| crystal | symmetry | case | method | result |
|---|---|---|---|---|
| GaAgSeS | Cc | free holes | r2SCAN with spin–orbit coupling | thermoelectric power (TEP) at 900 K with doping of 1e+18 per cubic centimetre 724 μV/K; thermoelectric power (TEP) at 900 K with doping of 1e+19 per cubic centimetre 534 μV/K; thermoelectric power (TEP) at 900 K with doping of 1e+20 per cubic centimetre 341 μV/K; thermoelectric power (TEP) at 900 K with doping of 1e+21 per cubic centimetre 170 μV/K |
| Al2SrSiO3N2 | P212121 | - | r²SCAN | average phonon frequency of the Sr atoms 117 cm^-1; average phonon frequency of the Al atoms 480 cm^-1; average phonon frequency of the Si atoms 551 cm^-1; average phonon frequency of the O atoms 471 cm^-1; average phonon frequency of the N atoms 632 cm^-1 |
| BiGa2S4 | P4/nnc | - | r²SCAN | electronic contribution to the dielectric constant 6.34; vibrational part of the static dielectric constant 8.23; refraction index 2.52; birefringence 0.035; optical reflectivity at photon energies below E_g 0.186; electronic dipole polarizability 26.7 Å³ per formula unit |
| ZnC2O4 | P21/c | holes | r2SCAN with spin–orbit coupling | largest ratio of power factor to scattering time at 300 K 27 ×10¹⁰ W/(m K² s); largest ratio of power factor to scattering time at 600 K 51 ×10¹⁰ W/(m K² s); largest ratio of power factor to scattering time at 900 K 66 ×10¹⁰ W/(m K² s) |